PBE+D3(BJ) run on monoclinic magnesium cadmium iodide MgCdI4 [C2/m], atomically thin sheet, 1 monolayer finished: cleavage energy = 0.22 J/m²
DFT-PBE run on rhombohedral intermetallic TaNbFe4Al2 (11-20) [R-3m], 10.4 Å thick film (remark: doubtful) finished: work function = 4.52 eV
DFT (LDA) run on orthorhombic Al3P2As [Imm2] finished: bulk modulus = 85 GPa
DFT-PBEsol run on Cu2GaScO4 [P-3m1], Zn substituting for Ga, 1 in 4 finished: substitution energy = 1.70 eV
DFT-PBEsol run on trigonal tungsten ruthenium silicide WRuSi [P31m], Al at the Si position (3-fold site), 1/9 substitution (remark: doubtful: the average over energy may be far from the value at the Fermi level itself, and can even change the other way) finished: density of states within about 0.4 eV of the Fermi level = 0.845 states/eV per atom
DFT-PBE run on indium gallium telluride InGaTe2, Cd at the Ga position in a sheet, 1/9 substitution finished: lattice constant a = 4.291 Å, height between the outermost atoms = 5.340 Å, mean distance from the doped site to its 4 nearest neighbours = 2.851 Å, change in area per atom = 1.657 %
DFT-r2SCAN run on 2H-SiGe (11-20), slab thickness 11.9 Å, H-passivated finished: ionization potential = 4.67 eV
DFT (LDA) run on orthorhombic scandium aluminum nitride ScAl2N3 [Cmc2_1] (remark: doubtful: it includes the strain energy of another functional's geometry) finished: energy of mixing from AlN and ScN in the P63mc structure = 88.52 meV/atom